Within HSE, an aluminum atom occupying a silicon lattice site neighboring hydrogen in an interstitial position in low quartz (silica) (charge -1, spin 1/2, about C1 symmetry, nucleus: O with 1 Si at 1.57 Å and 1 Al at 1.73 Å, 2.42 Å from the atom with the most spin) (remark: this charge is never the stable one) is found to have a p-orbital spin population in the atom's PAW sphere of 0.025 electrons.
Within HSE, bismuth-doped Hf<sub>0.5</sub>Zr<sub>0.5</sub>O<sub>2</sub> in the polar Pca2_1 phase, Bi on 18.8% of cation sites with compensating V_O on 4.69% of O sites (0 GPa, Hf<sub>13</sub>Zr<sub>13</sub>Bi<sub>6</sub>O<sub>61</sub> quasirandom supercell, single configuration, single domain, 1-axis on the long axis, 3-axis on the polarization vector as defined from cubic fluorite) (remark: not checked against measurements) is found to have a stiffness coefficient C11 of 299 GPa, a stiffness coefficient C22 of 301 GPa, a stiffness coefficient C33 of 324 GPa, a stiffness coefficient C23 of 117 GPa, a stiffness coefficient C13 of 93 GPa and a stiffness coefficient C12 of 123 GPa.
Within GGA-PBEsol, C on Si's site in B20 CoSi [P213] (remark: not checked against measurements) is found to have a minimum principal component of the elastic dipole tensor (positive = expansive) of -11.9 eV, a middle principal value of the elastic dipole tensor P<sub>ij</sub> (positive = expands the crystal) of -2.0 eV and a P<sub>1</sub> (elastic dipole principal values ordered P<sub>1</sub> ≥ P<sub>2</sub> ≥ P<sub>3</sub>, positive for dilatation of the crystal) of -2.0 eV.
monoclinic Hf<sub>0.5</sub>Zr<sub>0.5</sub>O<sub>2</sub> (P21/c) alloyed with Si at 6.25% of the metal sites (in-plane lattice fixed to the polar phase's (001) plane at +1% biaxial strain, most stable orientation of this phase, one Hf<sub>15</sub>Zr<sub>15</sub>Si<sub>2</sub>O<sub>64</sub> special quasirandom structure) was studied in HSE06 on r2SCAN+rVV10 geometries (remark: not checked against measurements), where its calculated energy gap (counting any defect levels) equals 5.65 eV.